formula & space group & method & remark & energy of mixing from Sn3P2Se6 and Pb3P2Se6 in the P-3 structure [meV/atom] \\
\hline
SnPb2P2Se6 & P3 & HSE06 & doubtful: it includes the strain energy of another functional's geometry & 2.324 \\